Crystal	Symmetry	Case	experiment	Method	Remark	Result
TaSiC<sub>2</sub>(11-20)	R3m	d<sub>slab</sub> = 6.4 Å	-	PBEsol	-	average nearest-neighbor distance ⟨d<sub>NN</sub>⟩ 1.888 Å; height difference between the highest and lowest nuclei in the film 4.875 Å; minimum interatomic distance 1.799 Å
HfPtSi(001)	Pnma	d<sub>slab</sub> = 18.7 Å	-	vdW-DF2	-	vacuum work function 4.06 eV
tetragonal SiS2	I-42d	-	-	HSEsol	-	calculated minimum direct band gap 4.030 eV
4H-Ag	P63/mmc	(0001) surface, 7.0 Å film	Ag (phase not stated): work function 4.43 eV (approximate, surface-state dependent, photoelectric effect)	revPBE	-	vacuum work function 4.36 eV
CrSiTeS<sub>2</sub>	-	two-dimensional structure	-	SevenNet-l3i5 (machine-learned potential)	not the ground state	E<sub>f</sub> -0.48 eV atom⁻¹
ordered Cd<sub>0.5</sub>Zn<sub>0.5</sub>Se(11-20)	P3m1	d<sub>slab</sub> = 6.2 Å	-	PBEsol	-	E<sub>surf</sub> 0.32 J m-2
TiV<sub>3</sub>O<sub>8</sub>	P2/m	P-for-O substitution (P<sub>O</sub>) (site 3 of 4), doped with 6.25% phosphorus	-	vdW-DF2	-	near-Fermi-level density of states (DOS, window half-width ≈ 0.4 eV) 0.445 states/eV per atom; spin polarization near the Fermi level 92.27 %; total spin moment per cell 11 Bohr magnetons; largest single-site spin moment (m<sub>max</sub>) 2.105 Bohr magnetons
Zn2Al3CrS8	R-3m	-	-	PBE	-	volume 18.2 Å^3/atom
NaSrAs(10-10)	P-62m	d<sub>slab</sub> = 6.7 Å	-	PW91	-	conduction band minimum below the vacuum level 2.65 eV
In4PAs3	Cmm2	neutral In vacancy (site 4 of 4), 32-atom cell, from the pure elements	-	PET-OMAD-S (machine-learned potential)	-	ΔE<sub>f</sub> 3.51 eV
PbF2	P41212	(001) surface, 8.0 Å film	-	r²SCAN+D3(BJ)	-	valence band maximum below the vacuum level 6.77 eV
AgSn2	I4/mmm	(110) surface, 4.6 Å film	-	PBEsol	-	average nearest-neighbor distance ⟨d<sub>NN</sub>⟩ 2.850 Å; height difference between the highest and lowest nuclei in the film 2.362 Å; minimum interatomic distance 2.716 Å
Rh	-	(001) film, about 12 Å thick	-	PBE+SOC	-	calculated electronic band gap 0.00 eV
ordered Al<sub>0.75</sub>Ga<sub>0.25</sub>As	P-43m	-	-	HSE06	doubtful: it includes the strain energy of another functional's geometry	AlAs–GaAs mixing energy (F-43m endmembers as reference) 1.965 meV/atom
ZnZrO<sub>3</sub> (zinc zirconate)	C2/m	-	-	MACE-MPA-0+D3(BJ) (machine-learned potential)	-	B<sub>0</sub> 129 GPa
PdNiGeSi(010)	P2<sub>1</sub>/m	d<sub>slab</sub> = 6.9 Å	-	PBEsol	-	near-Fermi-level density of states (DOS, window half-width ≈ 0.2 eV) 0.415 states/eV per atom